DFT results

1. gas-phase reaction LiH → Li + H: PBE0-D3(BJ) (remark: not checked against measurements) bond-breaking enthalpy at 298 K 216.2 kJ/mol, reaction entropy at 298 K and 1 bar 83 J/(mol K)
2. gas-phase reaction SiF(OH)3 → SiF(OH)2 + OH: ωB97M(2)//PBE0-D3(BJ) (remark: not checked against measurements) bond-breaking enthalpy at 298 K 575.5 kJ/mol
3. gas-phase reaction ReCp(CO)2(py) → ReCp(CO)(py) + CO, py: pyridine: ωB97M-V//PBE0-D3(BJ) (remark: not checked against measurements; a ground state's spin is unsure) bond-breaking enthalpy at 298 K 267.4 kJ/mol, ΔG (298 K, 1 bar) 220 kJ/mol, ΔG (500 K, 1 bar) 186 kJ/mol, ΔG (700 K, 1 bar) 153 kJ/mol
4. gas-phase reaction AlBr → Al + Br: r2SCAN-D4//PBE0-D3(BJ) (remark: not checked against measurements) bond-breaking enthalpy at 298 K 435.9 kJ/mol